r2SCAN+SOC predicts that Bi replacing Pb (Bi_{Pb}) in Y3PbC (Pm-3m) (site fraction 1/8) has an electronic DOS in a window of about ±0.4 eV centered on the Fermi energy of 0.444 states/eV per atom. SOGGA gives a neutral Ba monovacancy (V_{Ba}) in Ba2MgGa4Al3 (P-4m2) (30-atom supercell) an electronic DOS in a window of about ±0.4 eV centered on the Fermi energy of 0.369 states/eV per atom. HSE06 predicts that a neutral Pd-on-Cu antisite (site 1 of 2) in Pd3Cu3Sn2 (Pmm2) (32-atom cell) has an electronic DOS in a window of about ±0.4 eV centered on the Fermi energy of 0.274 states/eV per atom. r2SCAN-L gives RhNi4CuAl6 (Amm2) an electronic DOS in a window of about ±0.4 eV centered on the Fermi energy of 0.393 states/eV per atom. HSE06 gives Co5Pt3Pd2 (P4/mmm) an electronic DOS in a window of about ±0.4 eV centered on the Fermi energy of 0.437 states/eV per atom, a spin polarisation near the Fermi level of -50.77 % and a largest on-site spin moment of 2.394 μ_B. r2SCAN gives a neutral Pd vacancy in V6RuPd (Pm-3) (32-atom cell) an electronic DOS in a window of about ±0.4 eV centered on the Fermi energy of 0.989 states/eV per atom. PBEsol gives Ti replacing Cr (Ti_{Cr}) in Hf2CrSi2 (P4/mbm) (site fraction 1/6) an electronic DOS in a window of about ±0.4 eV centered on the Fermi energy of 0.548 states/eV per atom. vdW-DF-cx predicts that O replacing N (O_{N}) (next to 1 Hf, 1 Ti and 4 Zr) in HfZr3TiN5 (I4mm) (20% O-doped) has an electronic DOS in a window of about ±0.4 eV centered on the Fermi energy of 0.378 states/eV per atom. PBEsol+U predicts that Sr2Rh2GeSi (P4mm) has an electronic DOS in a window of about ±0.4 eV centered on the Fermi energy of 0.522 states/eV per atom. PBEsol predicts that MnRh6In5 (Cmmm) has an electronic DOS in a window of about ±0.4 eV centered on the Fermi energy of 0.398 states/eV per atom, a spin polarisation near the Fermi level of 2.28 % and a largest on-site spin moment of 3.803 μ_B. r2SCAN gives In replacing Ga (In_{Ga}) (12-fold site) in IrGa2 (P-62m) (site fraction 1/18) an electronic DOS in a window of about ±0.4 eV centered on the Fermi energy of 0.280 states/eV per atom. r2SCAN+rVV10 predicts that a neutral Si-on-Co antisite (Si_{Co}) in Hf3Co2Ni4Si6 (C2/m) (45-atom supercell) has an electronic DOS in a window of about ±0.4 eV centered on the Fermi energy of 0.385 states/eV per atom, a spin polarisation near the Fermi level of -11.76 %, a net spin magnetic moment per cell of 7.389 μ_B and a largest on-site spin moment of 1.027 μ_B. rev-vdW-DF2 predicts that SrMg6Zn4 (P-6m2) has an electronic DOS in a window of about ±0.4 eV centered on the Fermi energy of 0.384 states/eV per atom. vdW-DF-cx predicts that Ti4Ru5Si (P4/mmm) has an electronic DOS in a window of about ±0.4 eV centered on the Fermi energy of 0.265 states/eV per atom. PBEsol gives PtPdNi2Si2Ge2 (Pm) an electronic DOS in a window of about ±0.4 eV centered on the Fermi energy of 0.316 states/eV per atom and an E_mix (ref. PtPdNi2Ge4 and PtPdNi2Si4, both Pm) of 10.36 meV per atom. optB88-vdW gives Ti3Ir2NiAl3 (P-62m) an electronic DOS in a window of about ±0.4 eV centered on the Fermi energy of 0.481 states/eV per atom.